DFT results

| formula | case | theory | remark | result |
|---|---|---|---|---|
| an O vacancy in amorphous In-Ga oxide (In:Ga = 1:5) | 180-atom sample no. 6 | r²SCAN + transition-state theory | a learned potential made the glass; not checked against measurements; corrected for the glass's own relaxation | log10 of the defect's diffusivity in cm²/s (charge +2, at 200 °C) -21.3; log10 of the defect's diffusivity in cm²/s (charge +2, at 300 °C) -17.7; log10 of the defect's diffusivity in cm²/s (charge +2, at 400 °C) -15.2 |
| a-InGaZnO₄ with interstitial H | 168-atom cell, configuration 1 | DD-PBE0 + transition-state theory with r²SCAN prefactors | a learned potential made the glass; the activation energy is too high, to judge by measurements | log10 of the defect's diffusivity in cm²/s (charge +1, at 100 °C) -18.2; log10 of the defect's diffusivity in cm²/s (charge +1, at 200 °C) -14.4 |